DFT results

WHBr6 in P-1
functional: r²SCAN+U+rVV10
effective hole mass 5° away from the [111] direction: 1.8 m_0
effective hole mass 16° away from the [01−1] direction: 3.7 m_0
hole band mass in a direction inclined at 12° to [100]: 6.6 m_0

YAlO3 in Pnma
functional: r²SCAN
a-axis hole mass m_h,a: 1.8 m_0
effective mass of holes in the b direction: 2.1 m_0
c-axis hole effective mass: 3.8 m_0

K3CeTm3S8 in R-3m
functional: r²SCAN+rVV10
basal-plane hole effective mass: 0.92 m_0
c-axis hole effective mass: 16 m_0

GaSBr in Pca21
functional: r²SCAN+rVV10
c-axis hole effective mass: 1.2 m_0
a-axis hole mass m_h,a: 3.4 m_0
effective mass of holes in the b direction: 10 m_0

C22H4F10N4O2 in P-1
functional: r²SCAN+rVV10
effective hole mass 20° away from the [111] direction: 0.68 m_0
effective hole mass 9° away from the [11−1] direction: 3.4 m_0
effective hole mass 7° away from the [1−10] direction: 41 m_0

LiSc2Cl6 in R3
functional: r²SCAN
basal-plane hole effective mass: 6.3 m_0
c-axis hole effective mass: 1.4 m_0

WBr2Cl2 in C2/m
functional: r²SCAN+U+rVV10
m_h* (10° from c*): 3.1 m_0
effective mass of holes in the b direction: 6.1 m_0

AgCuO2 in P63/mmc
functional: r²SCAN
basal-plane hole effective mass: 0.65 m_0
c-axis hole effective mass: 0.68 m_0